Simulation summary

Cu(001) on TiO2-ended BaTiO3(001) (cubic perovskite structure) was studied in r2SCAN+rVV10 (remark: this method failed a lab check: a work of adhesion's change between two substrates), where its interface separation energy equals 1.34 J m⁻², its work of adhesion (capped at twice the metal surface energy) equals 1.34 J m⁻² and its θc equals 110 degrees.

cubic CoSi2(110) covered by B2 ErMg(110) was studied in r2SCAN+rVV10, where its work of separation per unit area equals 3.89 J m⁻², its shortest nearest-neighbor distance across the interface equals 2.66 Å and its Φ(ErMg) − Φ(CoSi2) equals -1.21 eV.

Within r2SCAN+rVV10, P63/mmc Co(10-11) on Pnma PtGe(001) is found to have a work of separation per unit area of 3.08 J m⁻², a shortest nearest-neighbor distance across the interface of 2.31 Å and a Φ(Co) − Φ(PtGe) of 0.243 eV.

Within r2SCAN+rVV10, rhombohedral RbLaSe2(10-14) covered by cubic GaSb(110) is found to have a work of separation per unit area of 0.416 J m⁻², a shortest nearest-neighbor distance across the interface of 2.52 Å and an interfacial dipole shift of 1.00 eV.

Within r2SCAN+rVV10, cubic SrTiO3(100) covered by Heusler Co2MnGe(110), coincidence cell 3 (remark: this method failed a lab check: work of separation) is found to have a work of separation per unit area of 1.57 J m⁻².

cubic Li2S(111) covered by cubic Li2Se(111) was studied in r2SCAN+rVV10, where its work of separation per unit area equals 0.910 J m⁻², its shortest nearest-neighbor distance across the interface equals 2.45 Å and its interfacial dipole shift equals -0.0397 eV.

Within r2SCAN+rVV10, cubic GaAs(111)A covered by cubic SrF2(111), coincidence cell 3 is found to have a work of separation per unit area of 0.624 J m⁻², a shortest nearest-neighbor distance across the interface of 2.18 Å and an interfacial dipole shift of -1.18 eV.

Within r2SCAN+rVV10, Ir(001) on HfO2(110) (polar orthorhombic hafnia structure) (remark: this method failed a lab check: a work of adhesion's change between two substrates) is found to have an interface separation energy of 2.20 J m⁻², a work of adhesion (capped at twice the metal surface energy) of 2.20 J m⁻² and a θc of 112 degrees.

Within r2SCAN+rVV10, cubic InP(110) covered by orthorhombic BaTiO3(010) is found to have a work of separation per unit area of 1.14 J m⁻², a shortest nearest-neighbor distance across the interface of 2.21 Å and an interfacial dipole shift of -1.87 eV.

cubic CsBr(110) covered by cubic Rb2O(111) was studied in r2SCAN+rVV10, where its work of separation per unit area equals 0.236 J m⁻², its shortest nearest-neighbor distance across the interface equals 3.31 Å and its interfacial dipole shift equals -0.979 eV.

Within r2SCAN+rVV10, rhombohedral Bi(01-12) covered by tetragonal Ba2Nb5O9(001) is found to have a work of separation per unit area of 0.862 J m⁻², a shortest nearest-neighbor distance across the interface of 3.50 Å and a Φ(Ba2Nb5O9) − Φ(Bi) of -2.00 eV.

Within r2SCAN+rVV10, Fm-3m NaBr(100) on I-42d CdSiAs2(110), fit 2 is found to have a work of separation per unit area of 0.256 J m⁻², a shortest nearest-neighbor distance across the interface of 2.50 Å and an interfacial dipole shift of -0.748 eV.

Within r2SCAN+rVV10, orthorhombic Ta3N5(001) covered by cubic ZnS(110), coincidence cell 2 is found to have a work of separation per unit area of 1.43 J m⁻², a shortest nearest-neighbor distance across the interface of 1.97 Å and an interfacial dipole shift of 0.978 eV.

Within r2SCAN+rVV10, Fm-3m PbS(100) on Fm-3m AgBr(100), fit 2 is found to have a work of separation per unit area of 0.530 J m⁻², a shortest nearest-neighbor distance across the interface of 2.62 Å and an interfacial dipole shift of -1.06 eV.

Fm-3m ThO2(111) on R-3c Al2O3(0001) was studied in r2SCAN+rVV10, where its work of separation per unit area equals 1.59 J m⁻², its shortest nearest-neighbor distance across the interface equals 1.78 Å and its interfacial dipole shift equals -0.671 eV.

Within r2SCAN+rVV10, tetragonal PrOCl(001) covered by tetragonal LaOCl(001) is found to have a work of separation per unit area of 0.776 J m⁻², a shortest nearest-neighbor distance across the interface of 3.14 Å and an interfacial dipole shift of -0.112 eV.

Within r2SCAN+rVV10, cubic BaS(100) covered by zinc-blende BeTe(100) is found to have a work of separation per unit area of 0.737 J m⁻², a shortest nearest-neighbor distance across the interface of 1.99 Å and an interfacial dipole shift of 1.50 eV.

zinc-blende ZnTe(111)B covered by hexagonal MoS2(0001) was studied in r2SCAN+rVV10, where its work of separation per unit area equals 0.153 J m⁻², its shortest nearest-neighbor distance across the interface equals 2.43 Å and its interfacial dipole shift equals -0.898 eV.

Within r2SCAN+rVV10, P63mc GaN(10-10) on Pmc21 ScAlN2(010) [wurtzite (10-10)] is found to have a work of separation per unit area of 3.93 J m⁻², a shortest nearest-neighbor distance across the interface of 1.99 Å and an interfacial dipole shift of 2.36 eV.

Within r2SCAN+rVV10, monoclinic Zn2V2O7(111) covered by hexagonal CdS(10-10) is found to have a work of separation per unit area of 0.581 J m⁻², a shortest nearest-neighbor distance across the interface of 2.27 Å and an interfacial dipole shift of 0.286 eV.

Within r2SCAN+rVV10, cubic CdS(111)B covered by β-PbF2(111), coincidence cell 3 is found to have a work of separation per unit area of 0.779 J m⁻², a shortest nearest-neighbor distance across the interface of 2.30 Å and an interfacial dipole shift of -1.14 eV.

Within r2SCAN+rVV10, P63/mmc Mg(0001) on Imm2 Cu2SnTe3(101) is found to have a work of separation per unit area of 0.953 J m⁻², a shortest nearest-neighbor distance across the interface of 2.58 Å and a Φ(Mg) − Φ(Cu2SnTe3) of -0.539 eV.

Within r2SCAN+rVV10, orthorhombic BaZnOS(010) covered by cubic AgBr(100) is found to have a work of separation per unit area of 0.714 J m⁻², a shortest nearest-neighbor distance across the interface of 2.44 Å and an interfacial dipole shift of -0.272 eV.

Within r2SCAN+rVV10, P4/nmm NdOCl(001) on Pbca PdS2(001) is found to have a work of separation per unit area of 0.377 J m⁻², a shortest nearest-neighbor distance across the interface of 3.29 Å and an interfacial dipole shift of 0.142 eV.

chalcopyrite CuAlTe2(001) covered by rock-salt MgO(100) was studied in r2SCAN+rVV10, where its work of separation per unit area equals 0.208 J m⁻², its shortest nearest-neighbor distance across the interface equals 3.10 Å and its interfacial dipole shift equals -0.230 eV.

wurtzite-derived Zn2PN3(100) covered by orthorhombic BiVO4(010) was studied in r2SCAN+rVV10, where its work of separation per unit area equals 1.10 J m⁻², its shortest nearest-neighbor distance across the interface equals 2.03 Å and its interfacial dipole shift equals -0.0120 eV.

cubic ZrB12(100) covered by fcc Al(100), coincidence cell 2 was studied in r2SCAN+rVV10, where its work of separation per unit area equals 2.69 J m⁻², its shortest nearest-neighbor distance across the interface equals 2.10 Å and its Φ(Al) − Φ(ZrB12) equals -0.352 eV.

orthorhombic PbZrO3(001) covered by cubic ScAl3(100) was studied in r2SCAN+rVV10 (remark: this method failed a lab check: work of separation), where its work of separation per unit area equals 1.80 J m⁻².

cubic GaSb(110) covered by orthorhombic Co2Si(001) was studied in r2SCAN+rVV10 (remark: this method failed a lab check: work of separation), where its work of separation per unit area equals 2.29 J m⁻².

rhombohedral RbLaO2(10-14) covered by cubic KMgF3(110) was studied in r2SCAN+rVV10, where its work of separation per unit area equals 0.393 J m⁻², its shortest nearest-neighbor distance across the interface equals 2.60 Å and its interfacial dipole shift equals 1.03 eV.

Within r2SCAN+rVV10, rhombohedral MoS2(0001) covered by InSe(0001) (P63/mmc) is found to have a work of separation per unit area of 0.244 J m⁻², a shortest nearest-neighbor distance across the interface of 3.38 Å and an interfacial dipole shift of 0.0283 eV.

Within r2SCAN+rVV10, monoclinic Ta2O5(100) covered by monoclinic Nb2O5(100) is found to have a work of separation per unit area of 2.44 J m⁻², a shortest nearest-neighbor distance across the interface of 2.11 Å and an interfacial dipole shift of -0.192 eV.